Computed values

According to r2SCAN, a (111) slab of vacancy-ordered double perovskite rubidium hexabromostannate(IV) (space group Fm3̄m) (thickness t = 12.3 Å) has an electron affinity (EA) of 4.72 eV. According to LDA, a sheet of Si2Ge2H (with Br for the outermost H) has an electron affinity (EA) of 5.28 eV. At the PBE level, the (001) aluminum orthophosphate surface (space group P2₁) (thickness t = 4.5 Å) shows an electron affinity (EA) of 2.69 eV. At the PBE level, the (110) Ti₂N₂O surface (space group Cmc2₁) (thickness t = 5.1 Å) shows an electron affinity (EA) of 2.56 eV. According to r2SCAN0, a (112̄0) slab of scandium indium gallium nitride (ScIn₂GaN₄) (space group R3̄m) (thickness t = 4.8 Å) (remark: doubtful: the step to a band edge, which was taken from another method's bands, may not hold here) has an electron affinity (EA) of 4.35 eV. At the r2SCAN level, a sheet of MgI2 shows an electron affinity (EA) of 2.48 eV. At the r2SCAN level, a (110) slab of cadmium zinc telluride (CdZnTe₂) (space group I4̄2d) (thickness t = 11.1 Å) shows an electron affinity (EA) of 3.41 eV. According to PBE+D4, a two-dimensional crystal of AlB₂N₃ has an electron affinity (EA) of 1.40 eV. According to LDA, the (100) GaInAsSb surface (space group Pmm2) (thickness t = 10.9 Å) has an electron affinity (EA) of 4.42 eV. According to PBE+D3, a two-dimensional crystal of 4H-tin(IV) sulfide (space group P6₃mc) (3-layer-thick film) has an electron affinity (EA) of 5.35 eV. In the lab, SnS2 (P-3m1) shows an electron affinity of 4.16 eV (single crystal, 300 K, slight surface contamination, possible band bending, XPS and IPES). According to HSE06@PBE, a two-dimensional crystal of BiSbTe₃ (space group P2₁/m) (1-layer slab) has an electron affinity (EA) of 4.01 eV. According to LAK, a (112̄0) slab of indium aluminum nitride (InAlN₂) (space group R3m) (thickness t = 8.3 Å) has an electron affinity (EA) of 4.05 eV. According to PBE+D3(BJ), a two-dimensional crystal of MoSTe (space group R3m) (2-layer-thick film) (remark: doubtful) has an electron affinity (EA) of 5.83 eV. According to PBEsol, a (001) slab of titania(B) (space group C2/m) (thickness t = 12.5 Å) has an electron affinity (EA) of 4.38 eV. In experiments on TiO2 (phase not stated), the electron affinity is 3.9 eV. At the LDA level, a two-dimensional crystal of skippenite (Bi₂Se₂Te) (1-layer slab) shows an electron affinity (EA) of 5.04 eV. At the r2SCAN level, the (112̄0) wurtzite magnesium telluride surface (space group P6₃mc) (thickness t = 9.1 Å) shows an electron affinity (EA) of 2.85 eV.